Calculated properties

At the harmonic transition-state theory on rev-vdW-DF2 level, the reaction CF3C(O)2CHC(CF3)O* → CHC(CF3)O* + CF3C(O)O* on Ir(111) (remark: this method missed its lab check on barriers) shows a log10 k_f(200 °C) in s⁻¹ of 11.5, a log10 k_f(300 °C) in s⁻¹ of 11.8, a log10 k_f(400 °C) in s⁻¹ of 12.0 and a log10 of the reverse reaction rate per site in s⁻¹ at unit coverages and 300 °C of 2.7.

According to harmonic transition-state theory on r2SCAN+rVV10//rev-vdW-DF2, CH2N(ads) → HCN(ads) + H(ads) on Al3Sc(111) with mixed Al/Sc termination (remark: the same calculation in rev-vdW-DF2 missed its lab check on barriers) has a log10 k_f(200 °C) in s⁻¹ of 3.5, a log10 k_f(300 °C) in s⁻¹ of 5.1, a log10 k_f(400 °C) in s⁻¹ of 6.2 and a log10 of the reverse reaction rate per site in s⁻¹ at unit coverages and 300 °C of 5.2.

At the harmonic transition-state theory on r2SCAN+rVV10//rev-vdW-DF2 level, the dissociation of adsorbed EtCp into cyclo[C(CH2CH2)CHCHCHCH]* and H* on the Ru(10-11) surface (remark: the same calculation in rev-vdW-DF2 missed its lab check on barriers) shows a log10 k_f(200 °C) in s⁻¹ of 9.0, a log10 k_f(300 °C) in s⁻¹ of 9.6, a log10 k_f(400 °C) in s⁻¹ of 10.1 and a log10 of the reverse reaction rate per site in s⁻¹ at unit coverages and 300 °C of 5.7.

According to harmonic transition-state theory on optB88-vdW//rev-vdW-DF2, the decomposition of surface-bound SiHCH3 to surface-bound CH3 and SiH on silicon-terminated CoSi2(111) (remark: the same calculation in rev-vdW-DF2 missed its lab check on barriers) has a log10 k_f(200 °C) in s⁻¹ of -2.0, a log10 k_f(300 °C) in s⁻¹ of 0.5, a log10 k_f(400 °C) in s⁻¹ of 2.2 and a log10 of the reverse reaction rate per site in s⁻¹ at unit coverages and 300 °C of 2.8.